{"formula": "a-Si4O5N2", "case": "reaction Si-O + HCl → Si-Cl + H-O of one molecule with one Si-O bond, for one representative 1.61 Å Si–O bond, attacked Si coordinated by 2 O and 2 N, leaving O by 2 Si, Si–O–Si angle 167°", "xc": "r2SCAN+rVV10", "remark": "a learned potential made the glass", "zero-point energy correction to the pre-reaction complex energy (relative to the free gas and the empty glass) [eV]": 0.07, "zero-point vibrational energy correction to the reaction energy (isolated molecule and bare glass as reactants) [eV]": 0.15}
{"formula": "amorphous CaMgSi2O6", "case": "reaction Mg-O + NH3 → Mg-NH2 + H-O of one molecule with one Mg-O bond, at one 1.99 Å bond picked as typical, with the attacked Mg bonded to 5 O, and the leaving O to 1 Si, 1 Mg and 1 Ca at angles of 101° and 114° to the bond", "xc": "r2SCAN+rVV10", "remark": "a learned potential made the glass; other bonds change too", "zero-point energy correction to the pre-reaction complex energy (relative to the free gas and the empty glass) [eV]": 0.13}
{"formula": "hydrogenated amorphous silicon carbonitride (SiCN:H) with 21% H (modelled as Si46N32C26H28)", "case": "reaction Si-N + H2 → Si-H + H-N of one molecule with one Si-N bond, at one 1.81 Å bond picked as typical, with the attacked Si bonded to 3 N and 1 C, and the leaving N to 3 Si at angles of 113° and 121° to the bond", "xc": "r2SCAN+rVV10", "remark": "the glass is a bond-switching model; other bonds change too; this glass's gap and easiest reactions may be those of defects", "zero-point energy correction to the pre-reaction complex energy (relative to the free gas and the empty glass) [eV]": 0.13, "ZPE of the transition state minus that of the free gas and the empty glass [eV]": 0.12, "zero-point vibrational energy correction to the reaction energy (isolated molecule and bare glass as reactants) [eV]": 0.31}